With GGA-PBEsol, we obtain for ordered Ga₀.₅Al₀.₅As [P3m1] (-1.5% biaxial strain in the (0001) plane) an out-of-plane strain normal to (0001) of 0.713 %.

With GGA-PBE, we obtain for ordered Cd₀.₅Zn₀.₅Te [R3m] (+2% biaxial strain in the (0001) plane) an out-of-plane strain normal to (0001) of -1.272 %.

Calculations on Nb₃CN₂ [P-6m2] (-1.5% biaxial strain in the (0001) plane) with GGA-PBE yield an out-of-plane strain normal to (0001) of 0.487 %.

With GGA-PBE, we obtain for 2H-CuGaO₂ [P6₃/mmc] (+2% biaxial strain in the (0001) plane) an out-of-plane strain normal to (0001) of -0.816 %.

With GGA-PBE, we obtain for ordered Ge₀.₂₅Si₀.₇₅ [P3m1] (-1.2% biaxial strain in the (0001) plane) an out-of-plane strain normal to (0001) of 0.359 %.

Calculations on Cd₄Zn₂SSe₅ [P3m1] (-1.5% biaxial strain in the (0001) plane) with r²SCAN yield an out-of-plane strain normal to (0001) of 1.157 %.

With PBE+D3(BJ), we obtain for NbWS₂Se₂ [P3m1] (+1% biaxial strain in the (0001) plane) an out-of-plane strain normal to (0001) of -0.257 %.

With GGA-PBEsol, we obtain for Sc2YN3 [P-3m1] (+0.5% biaxial strain in the (0001) plane) an out-of-plane strain normal to (0001) of -0.238 %.

Calculations on InGaAl₄N₆ [P3m1] (-0.75% biaxial strain in the (0001) plane) with GGA-PBEsol yield an out-of-plane strain normal to (0001) of 0.412 %.

With LDA, we obtain for CoNi₄Si₁₀ [R-3m] (+2.4% biaxial strain in the (0001) plane) an out-of-plane strain normal to (0001) of -1.400 %.

With GGA-PBEsol, we obtain for wurtzite CdO (+1% biaxial strain in the (0001) plane) an out-of-plane strain normal to (0001) of -1.941 %.

Calculations on Ti₃W₃Ru₇ [R3m] (-2.4% biaxial strain in the (0001) plane) with GGA-PBEsol yield an out-of-plane strain normal to (0001) of 2.195 %.

Calculations on Ag₃AsO₃ [R3c] (+2% biaxial strain in the (0001) plane) with GGA-PBEsol yield an out-of-plane strain normal to (0001) of -2.047 %.

With GGA-PBE, we obtain for Hf₂Si₃C₅ [R3m] (+2% biaxial strain in the (0001) plane) an out-of-plane strain normal to (0001) of -1.109 %.

With GGA-PBEsol, we obtain for Ge3Si5 [P3m1] (-1% biaxial strain in the (0001) plane) an out-of-plane strain normal to (0001) of 0.354 %.

With GGA-PBEsol, we obtain for WTi₃C₄ [R-3m] (-2% biaxial strain in the (0001) plane) an out-of-plane strain normal to (0001) of 1.293 %.